Simulation summary

We ran r2SCAN+rVV10 on a w-Al0.67Sc0.33N(0001) capacitor (Mo(110) electrodes, shorted, V = 0) (8 cation planes thick, ordered alloy with zigzag chains of the rarer cation, bcc Mo strained to fit the film, single domain, with Si in place of all the outermost cations at its top interface, polarized away from the top interface, at the interface that the polarization points toward) (remark: not checked against measurements; an interface reacted) and found that its distance between the film's outermost cation plane and the first electrode plane is 2.59 Å, its buckling of the interfacial electrode plane is 0.43 Å, its areal charge density σ of the nearer electrode half from Bader analysis is -3.22 e/nm², its ⟨q_Bader⟩ of the film's outermost N atoms is -2.21 e and its height of the film's outermost N atom relative to its last cation plane is -0.32 Å.